Calculated properties

At the hybrid DFT (HSE06) level, the V_O^× defect (3-fold site) in AlBi2LaO6 in R3 (30-atom cell, μi = μi(pure element)) (remark: doubtful: it includes the strain energy of another functional's geometry) shows an E_form of 3.41 eV.
According to optB88-vdW, the V_Se^× defect (site 2 of 4) in HfPt2Se8Sn in C2/m (24-atom cell, μi = μi(pure element)) has an E_form of 1.72 eV.
At the hybrid DFT (HSE06) level, the O_i^× defect in Cu3Pd7 in C2/m (in the palladium-rich limit, using a cell of 30 atoms) (remark: doubtful: it includes the strain energy of another functional's geometry) shows an E_form of 1.42 eV.
According to DFT-PBEsol, the Co_i^× defect in Co2GaY2 in P4/mbm (30-atom cell, μi = μi(pure element)) (remark: doubtful: it relaxed to a cell whose proportions differ from the given one's by over 8%) has an E_form of 0.96 eV.
According to rVV10, the S_W^× defect in MoS2Te2W in P-3m1 (48-atom cell, μi = μi(pure element)) has an E_form of 4.90 eV.
At the DFT-PBEsol level, the V_Cd^× defect (site 2 of 4) in Cd4Mg2Se7Zn in R3m (42-atom cell, μi = μi(pure element)) shows an E_form of 3.43 eV.
At the DFT (LDA) level, the Ge_Si^× defect (site 4 of 7) in GeSi13 in P1 (in the germanium-rich limit, using a cell of 42 atoms) (remark: doubtful: it includes the strain energy of another functional's geometry) shows an E_form of 0.02 eV.
At the BEEF-vdW level, the Sr_Ba^× defect in Ag2Ba2Sr in P4/mbm (30-atom cell, μi = μi(pure element)) (remark: doubtful: it includes the strain energy of another functional's geometry) shows an E_form of -0.01 eV.
According to r2SCAN+D3(BJ), the O_i^× defect in AsCdHK2 in P21/m (30-atom cell, μi = μi(pure element)) (remark: doubtful: it includes the strain energy of another functional's geometry) has an E_form of -3.57 eV.
According to PET-OMAD-S (machine-learned potential), a neutral Al-on-Sb antisite (site 1 of 6) in GaAlSb2 in Pmm2 (24-atom cell, from the pure elements) has an E_form of 2.04 eV.
According to MACE-MPA-0 (machine-learned potential), the V_Y^× defect (site 2 of 2) in Al5LaY4 in P4/mmm (40-atom cell, μi = μi(pure element)) has an E_form of 2.14 eV.
At the DFT-PBEsol level, the Te_Ca^× defect in CaTe3Y2 in P-3m1 (24-atom cell, μi = μi(pure element)) shows an E_form of 2.86 eV.
At the optB88-vdW level, a neutral Ag vacancy (site 1 of 2) in Ag4Zn3 in I4/mmm (35-atom cell, Zn-rich) (remark: doubtful: it includes the strain energy of another functional's geometry) shows an E_form of 0.60 eV.
At the DFT-PBEsol level, the Al_i^× defect in Al8As5PSb2 in Pm (48-atom cell, μi = μi(pure element)) (remark: doubtful) shows an E_form of 2.43 eV.
At the hybrid DFT (HSE06) level, the In_Cd^× defect in CdIn2Se4 in I-42m (28-atom cell, μi = μi(pure element)) (remark: doubtful: it includes the strain energy of another functional's geometry) shows an E_form of 1.13 eV.
According to DFT (LDA), the Sb_Se^× defect in Sb2SeTe2 in Pnma (40-atom cell, μi = μi(pure element)) (remark: doubtful: it includes the strain energy of another functional's geometry) has an E_form of 1.27 eV.